Simulation summary

- a shorted capacitor of wurtzite Al0.86Sc0.14N (0001) between Co(0001) electrodes, 8 cation planes thick, ordered alloy with zigzag chains of the rarer cation, hcp Co strained to fit the film, abrupt single-domain model, at the interface that the polarization points toward: r2SCAN+rVV10 (remark: not checked against measurements; an electrode reconstructed) number of contacts per unit area between film Sc and electrode Co atoms 11.5 per nm², smallest interatomic separation between film-side Sc and electrode-side Co 2.56 Å, avg. contact length, film Sc to electrode Co 3.24 Å, number of contacts per unit area between film Al and electrode Co atoms 26.3 per nm², smallest interatomic separation between film-side Al and electrode-side Co 2.59 Å, avg. contact length, film Al to electrode Co 2.77 Å